Calculated properties

- isolated neutral Kr–Au atom pair, lowest electronic state found, relative to the separated-atom limit: scalar-relativistic LDA (remark: not checked against measurements) interatomic potential at 0.35 Å 9677.2 eV, interatomic potential at 0.4 Å 6672.7 eV, interatomic potential at 0.45 Å 4701.2 eV, interatomic potential at 0.5 Å 3340.6 eV, interatomic potential at 0.6 Å 1780.0 eV, interatomic potential at 0.7 Å 1028.7 eV
- the bcc Ta(110) / bcc W(110) junction, listed from the bottom up, strained by up to 2.1%, close-packed rows parallel: LAK + Landauer transport (remark: the same calculation in r2SCAN missed its lab check; an idealized interface) area-specific resistance 1.39 fΩ m², mean electron reflectance for upward incidence from the lower Ta 74.6 %, R̄ (incident from top W) 41.4 %, Landauer conductance per unit cross-sectional area 0.4172 ×10¹⁵ S/m²